r2SCAN+rVV10 run on polar orthorhombic (Pca21) Hf0.5Zr0.5O2, (001) film at -3% biaxial strain, one quasi-random Hf16Zr16O64 cell, single domain, axis 1 the long one and 3 along the polarization as counted from fluorite finished: unrelaxed-ion elastic constant C33 = 460 GPa
CCSD(T)-corrected RPA+rSE//r2SCAN+rVV10 run on HF on the α-cristobalite SiO2(101) facet with 4.9 Si–CH3 moieties per nm², undissociated, 0.61 molecules/nm² (remark: not checked against measurements) finished: binding energy to the surface (negative if bound) = -0.37 eV